GGA-PBEsol predicts that Cs2PbCl2IBr (space group Fmm2) has a Cs2PbCl2Br2–Cs2PbCl2I2 mixing energy (I4/mmm endmembers as reference) of 2.085 meV per atom.